{"compound": "ordered CdTe0.25Se0.75", "space_group": "P-43m", "method": "r2SCAN+rVV10", "electrons per atom (filled shells, Cd 4d)": 10, "band centre from the valence band top (filled shells, Cd 4d) [eV]": -8.01, "electrons per atom (filled shells, Te 5s)": 1.9, "band centre from the valence band top (filled shells, Te 5s) [eV]": -10.56, "electrons per atom (filled shells, Te 5p)": 5.1, "band centre from the valence band top (filled shells, Te 5p) [eV]": -1.71}
{"compound": "PdMo3Ti4", "space_group": "Pmmm", "method": "DFT-r2SCAN", "electrons per atom (filled shells, Ti 3d)": 2.8, "band centre from the Fermi level (filled shells, Ti 3d) [eV]": -1.53, "electrons per atom (filled shells, Mo 4d)": 5.5, "band centre from the Fermi level (filled shells, Mo 4d) [eV]": -1.68, "electrons per atom (filled shells, Pd 4d)": 9.2, "band centre from the Fermi level (filled shells, Pd 4d) [eV]": -3.96}
{"compound": "AgMn(PO4)2", "space_group": "P-1", "method": "r2SCAN+U", "electrons per atom (filled shells, Ag 4d)": 9.5, "band centre from the valence band top (filled shells, Ag 4d) [eV]": -2.61, "electrons per atom (filled shells, Mn 3d)": 4.7, "band centre from the valence band top (filled shells, Mn 3d) [eV]": -4.33, "electrons per atom (filled shells, P 3p)": 1.0, "band centre from the valence band top (filled shells, P 3p) [eV]": -5.22}
{"compound": "AgCs2At5", "space_group": "Fmmm", "method": "r2SCAN+rVV10", "electrons per atom (filled shells, Cs 5p)": 6.0, "band centre from the valence band top (filled shells, Cs 5p) [eV]": -8.28, "electrons per atom (filled shells, Ag 4d)": 9.8, "band centre from the valence band top (filled shells, Ag 4d) [eV]": -3.44, "electrons per atom (filled shells, At 6p)": 5.4, "band centre from the valence band top (filled shells, At 6p) [eV]": -1.71}
{"compound": "C18H42N4O4", "space_group": "P-1", "method": "r2SCAN+rVV10", "electrons per atom (filled shells, C 2p)": 2.9, "band centre from the valence band top (filled shells, C 2p) [eV]": -3.77, "electrons per atom (filled shells, H 1s)": 0.7, "band centre from the valence band top (filled shells, H 1s) [eV]": -4.43, "electrons per atom (filled shells, O 2p)": 4.8, "band centre from the valence band top (filled shells, O 2p) [eV]": -2.81}
{"compound": "PdNbTiHf", "space_group": "P4mm", "method": "DFT-r2SCAN", "electrons per atom (filled shells, Pd 4d)": 9.2, "band centre from the Fermi level (filled shells, Pd 4d) [eV]": -3.90}
{"compound": "C13H10NO2P", "space_group": "C2", "method": "r2SCAN+rVV10", "electrons per atom (filled shells, C 2p)": 2.8, "band centre from the valence band top (filled shells, C 2p) [eV]": -4.03, "electrons per atom (filled shells, H 1s)": 0.7, "band centre from the valence band top (filled shells, H 1s) [eV]": -5.19, "electrons per atom (filled shells, P 3p)": 1.7, "band centre from the valence band top (filled shells, P 3p) [eV]": -5.39}
{"compound": "SrMg3Pt2", "space_group": "C2/m", "method": "DFT-r2SCAN", "electrons per atom (filled shells, Pt 5d)": 9.6, "band centre from the Fermi level (filled shells, Pt 5d) [eV]": -3.08}